First-principles data

1. NaLiNb2Se4 [P-3m1], neutral Na vacancy, 32-atom cell, from the pure elements: PBEsol energy of formation 1.0 eV
2. CuCoNiS4 [Imma], neutral antisite Cu on the Ni sublattice, 28-atom supercell, elemental reference states: LDA (remark: doubtful: it includes the strain energy of another functional's geometry) energy of formation 1.1 eV
3. Sr2FeNbO6 [P21/c], neutral Nb vacancy, 40-atom cell, from the pure elements: r²SCAN+rVV10 (remark: not the ground state) energy of formation 11.5 eV
4. In3Ga2AlSb6 [P2], neutral vacancy on the In sublattice (site 1 of 2), 24-atom supercell, elemental reference states: SevenNet-l3i5 (machine-learned potential) energy of formation 1.1 eV
5. Cd2Zn5Te7 [R3m], neutral Te vacancy (site 4 of 7), 42-atom cell, from the pure elements: PBEsol energy of formation 2.2 eV
6. GaAlPSb [Pm], neutral antisite Sb on the P sublattice (site 3 of 3), 24-atom supercell, elemental reference states: BLYP (remark: doubtful: it includes the strain energy of another functional's geometry) energy of formation 1.6 eV
7. HfTi4S10 [P-3m1], neutral Ti self-interstitial, 60-atom supercell, elemental reference states: r²SCAN+rVV10 energy of formation -2.5 eV
8. LaPt2ZnSi [P4/nmm], neutral La vacancy, 30-atom cell, from the pure elements: PET-OMAD-S (machine-learned potential) energy of formation 4.1 eV